{"formula": "Mn17La2", "sg": "No. 166", "xc": "r2SCAN meta-GGA", "remark": "doubtful", "D(E) averaged from about 0.4 eV below to about 0.4 eV above EF [states/eV per atom]": 0.965, "electron spin polarization in an energy window around EF [%]": -10.43, "maximum atom-resolved spin moment [Bohr magnetons]": 3.077}
{"formula": "ordered ZrSe1.6Te0.4", "sg": "No. 156", "case": "-3% equibiaxial strain in (0001)", "xc": "DFT-LDA", "D(E) averaged from about 0.4 eV below to about 0.4 eV above EF [states/eV per atom]": 0.246}
{"formula": "Ir3NbTaCa", "sg": "No. 139", "xc": "vdW-DF-cx", "D(E) averaged from about 0.4 eV below to about 0.4 eV above EF [states/eV per atom]": 0.795}
{"formula": "Ta6ZrHfGe4", "sg": "No. 38", "xc": "MS-B86bl", "D(E) averaged from about 0.4 eV below to about 0.4 eV above EF [states/eV per atom]": 0.402}
{"formula": "Sn4Au4Sr3Ba", "sg": "No. 12", "xc": "WC", "D(E) averaged from about 0.4 eV below to about 0.4 eV above EF [states/eV per atom]": 0.578}
{"formula": "In8Sb2AsP3", "sg": "No. 6", "xc": "PBEsol+D3(BJ)", "D(E) averaged from about 0.4 eV below to about 0.4 eV above EF [states/eV per atom]": 0.363}
{"formula": "Pt2SnHfTe8", "sg": "No. 12", "xc": "MS1", "D(E) averaged from about 0.4 eV below to about 0.4 eV above EF [states/eV per atom]": 0.326}
{"formula": "Pd9AuSn2", "sg": "P4/mmm", "xc": "HISS", "D(E) averaged from about 0.4 eV below to about 0.4 eV above EF [states/eV per atom]": 0.368}
{"formula": "Ga2Co3Mn", "sg": "No. 164", "xc": "BEEF-vdW", "D(E) averaged from about 0.4 eV below to about 0.4 eV above EF [states/eV per atom]": 0.639, "maximum atom-resolved spin moment [Bohr magnetons]": 2.958}
{"formula": "Cd2RbCsSbAs", "sg": "No. 38", "xc": "DFT (PBEsol)", "D(E) averaged from about 0.4 eV below to about 0.4 eV above EF [states/eV per atom]": 0.092, "energy relative to the Imm2 ordering [meV per atom]": -3.331}
{"formula": "B5Al3N4As4", "sg": "No. 160", "xc": "WC", "D(E) averaged from about 0.4 eV below to about 0.4 eV above EF [states/eV per atom]": 0.141}
{"formula": "Ni2AuCuSn4", "sg": "P-31m", "xc": "DFT-LDA", "D(E) averaged from about 0.4 eV below to about 0.4 eV above EF [states/eV per atom]": 0.437}
{"formula": "MoSc3N4", "sg": "No. 13", "xc": "vdW-DF3-opt1", "D(E) averaged from about 0.4 eV below to about 0.4 eV above EF [states/eV per atom]": 0.205}
{"formula": "Pt3SnTe8", "sg": "No. 164", "xc": "DFT-LDA", "D(E) averaged from about 0.4 eV below to about 0.4 eV above EF [states/eV per atom]": 0.330}
{"formula": "Co5RuMoW", "sg": "No. 5", "case": "uniaxial strain ε = -0.8% along [010]", "xc": "HSE06 hybrid DFT", "D(E) averaged from about 0.4 eV below to about 0.4 eV above EF [states/eV per atom]": 0.464, "E(ε) − E(0) [meV per atom]": 1.049, "uniaxial stress σ (positive in tension) [GPa]": -3.602}
{"formula": "HgZn2Co3Zr3", "sg": "No. 38", "case": "-1.5% equibiaxial strain in (001)", "xc": "HSE06 hybrid DFT", "D(E) averaged from about 0.4 eV below to about 0.4 eV above EF [states/eV per atom]": 0.402, "electron spin polarization in an energy window around EF [%]": 12.81, "maximum atom-resolved spin moment [Bohr magnetons]": 1.788}
{"formula": "Sn3In3Au4Sb2", "sg": "No. 160", "xc": "optB88-vdW", "D(E) averaged from about 0.4 eV below to about 0.4 eV above EF [states/eV per atom]": 0.433}
{"formula": "germanium antimonide", "sg": "No. 53", "xc": "N12", "D(E) averaged from about 0.4 eV below to about 0.4 eV above EF [states/eV per atom]": 0.444}
{"formula": "Tl6Co5Mn", "sg": "No. 65", "xc": "r2SCAN meta-GGA", "remark": "doubtful: it relaxed to a cell whose proportions differ from the given one's by over 8%", "D(E) averaged from about 0.4 eV below to about 0.4 eV above EF [states/eV per atom]": 0.601, "electron spin polarization in an energy window around EF [%]": -42.22, "maximum atom-resolved spin moment [Bohr magnetons]": 4.146}
{"formula": "Sn5SiGe6", "sg": "No. 156", "case": "-1% equibiaxial strain in (0001)", "xc": "DFT-LDA", "D(E) averaged from about 0.4 eV below to about 0.4 eV above EF [states/eV per atom]": 0.079}
{"formula": "Ge2BiIn3Te8", "sg": "No. 6", "xc": "rev-vdW-DF2", "D(E) averaged from about 0.4 eV below to about 0.4 eV above EF [states/eV per atom]": 0.294}
{"formula": "AlCoRhMn", "sg": "No. 131", "xc": "DFT-LDA", "D(E) averaged from about 0.4 eV below to about 0.4 eV above EF [states/eV per atom]": 0.517, "electron spin polarization in an energy window around EF [%]": 57.76, "maximum atom-resolved spin moment [Bohr magnetons]": 2.917, "energy relative to the F-43m ordering [meV per atom]": 16.83}
{"formula": "SnSi4C", "sg": "No. 156", "case": "-2% equibiaxial strain in (0001)", "xc": "v2-sregTM", "D(E) averaged from about 0.4 eV below to about 0.4 eV above EF [states/eV per atom]": 0.236}
{"formula": "CZGS", "sg": "No. 40", "case": "-0.75% equibiaxial strain in (100)", "xc": "HSE06 hybrid DFT", "D(E) averaged from about 0.4 eV below to about 0.4 eV above EF [states/eV per atom]": 0.158}
{"formula": "Ti4TaS6Se4", "sg": "No. 156", "case": "at the lattice parameters of TaSn4S6Se4", "xc": "BEEF-vdW", "D(E) averaged from about 0.4 eV below to about 0.4 eV above EF [states/eV per atom]": 0.589}
{"formula": "BaFe4O7", "sg": "P63/m", "xc": "DFT (PBEsol)", "remark": "not the ground state", "D(E) averaged from about 0.4 eV below to about 0.4 eV above EF [states/eV per atom]": 0.704, "electron spin polarization in an energy window around EF [%]": -57.05, "maximum atom-resolved spin moment [Bohr magnetons]": 3.384}
{"formula": "Y4BSeS2", "sg": "No. 74", "case": "62% unlike-species pairs, Imma ordering", "xc": "r2SCAN+SOC", "D(E) averaged from about 0.4 eV below to about 0.4 eV above EF [states/eV per atom]": 0.309}
{"formula": "Nb3TiSe8", "sg": "No. 164", "case": "at the lattice parameters of TiNb3S8", "xc": "r2SCAN+D3(BJ)", "D(E) averaged from about 0.4 eV below to about 0.4 eV above EF [states/eV per atom]": 0.471}
{"formula": "Au3InSbBi", "sg": "P21/m", "xc": "HSE06 hybrid DFT", "D(E) averaged from about 0.4 eV below to about 0.4 eV above EF [states/eV per atom]": 0.290}
{"formula": "YLu2Sc3Pd6", "sg": "Immm", "case": "-1% uniaxial strain along [001]", "xc": "r2SCAN meta-GGA", "D(E) averaged from about 0.4 eV below to about 0.4 eV above EF [states/eV per atom]": 0.598, "E(ε) − E(0) [meV per atom]": 0.603, "uniaxial stress σ (positive in tension) [GPa]": -1.020}
{"formula": "Si2CGe", "sg": "Cm", "case": "+0.75% biaxial strain in the (001) plane", "xc": "r2SCAN meta-GGA", "D(E) averaged from about 0.4 eV below to about 0.4 eV above EF [states/eV per atom]": 0.076, "E(ε) − E(0) [meV per atom]": 1.275, "average of the two in-plane principal stresses (tension taken as positive) [GPa]": 1.870}
{"formula": "AlPd6Sb", "sg": "No. 123", "xc": "HSE06 hybrid DFT", "D(E) averaged from about 0.4 eV below to about 0.4 eV above EF [states/eV per atom]": 0.260}